Ho2(CO3)(OH)4 (space group P21/c) was studied in r2SCAN+rVV10, where its mean electron mass equals 0.65 electron masses.
Within r2SCAN+rVV10, SbOSe (space group C2) is found to have a mean electron mass of 0.52 electron masses.
Within DFT-r2SCAN, Ta9NbO25 (space group I-4) is found to have a mean electron mass of 1.60 electron masses.
Within r2SCAN+rVV10, Ba4OSe3 (space group Pmm2) is found to have a mean electron mass of 0.45 electron masses.
Within r2SCAN+rVV10, C12H12CoN2O6V2 (space group P-1) is found to have a mean electron mass of 19.00 electron masses.
Within r2SCAN+rVV10, C14H10Cl2Cu2N4 (space group P21/c) is found to have a mean electron mass of 2.00 electron masses.
Within DFT-r2SCAN, CuTcF7 (space group C2/c) is found to have a mean electron mass of 37.00 electron masses.
Al3O3(PO4) (space group R3m) was studied in DFT-r2SCAN, where its mean electron mass equals 0.44 electron masses.
Cs2KTaTe4 (space group I-42m) was studied in r2SCAN+rVV10, where its mean electron mass equals 0.87 electron masses.
Within DFT-r2SCAN, Ba5Er8Zn4O21 (space group I4/m) is found to have a mean electron mass of 2.20 electron masses.
Within DFT-r2SCAN, Cu3NbSe2S2 (space group Cmm2) is found to have a mean electron mass of 1.20 electron masses.
Li4NBr (space group R-3m) was studied in DFT-r2SCAN, where its mean electron mass equals 0.42 electron masses.
CaAgZn2F8 (space group I-4m2) was studied in DFT-r2SCAN, where its mean electron mass equals 11.00 electron masses.
RbSb (space group P21/c) was studied in r2SCAN+rVV10, where its mean electron mass equals 0.51 electron masses.
Within DFT-r2SCAN, Gd2YTaO7 (space group Cmcm) is found to have a mean electron mass of 2.20 electron masses.
Within r2SCAN+rVV10, Cs2SiSe2S (space group C2/m) is found to have a mean electron mass of 1.50 electron masses.